At the PBEsol level, the (1 0 0) facet of monoclinic PdCoGeSi (space group P2$_1$) (slab thickness = 14.1 Å) shows a mean distance to the nearest neighbour of 2.385 Å, a distance between the film's outermost nuclei of 12.56 Å and a shortest distance between two atoms of 2.284 Å. According to rSCAN, H substituting for N (site 1 of 3) in Hf3CN2 (space group P2/m) (1 in 8) has a density of states within about 0.4 eV of the Fermi level of 0.237 states/eV per atom. In the lab, TiAl (P4/mmm) shows a formation enthalpy of -75 kJ/mol. At the PET-OMat-S (machine-learned potential) level, tetragonal TiAl intermetallic (space group P4/nmm) shows a formation energy of -0.2 eV/atom. According to PBEsol, the (1 1 0) facet of tetragonal barium sulfide Ba$_2$S$_3$ (space group I4$_1$md) (slab thickness = 6.2 Å) has a theoretical smallest direct gap of 1.652 eV. At the PBEsol level, the (11$\bar{2}$0) facet of rhombohedral MgAl$_7$ intermetallic (space group R$\bar{3}$m) (slab thickness = 4.3 Å) shows a work function of 4.1 eV. At the PBE+D3(BJ) level, a sheet of CdCl2-type NiI2 (space group R-3m) (1 layer) (remark: not the ground state) shows an electron affinity of 4.9 eV. According to LDA, the point defect C$_{\mathrm{P}}$ in orthorhombic ordered AlP$_{0.25}$As$_{0.75}$ (space group Pmm2) ((001)-oriented, in-plane biaxial strain of -2.4%, 1 of 4 sites doped) (remark: doubtful: it includes the strain energy of another functional's geometry) has a substitution energy of 2.4 eV. At the PBEsol level, the (1 0 0) facet of orthorhombic ordered Ge$_{0.25}$Si$_{0.75}$ (space group Fmm2) (film thickness: 5.8 Å, termination: H) shows a distance between the film's outermost nuclei other than H of 3.880 Å and a shortest distance between two atoms other than H of 2.333 Å.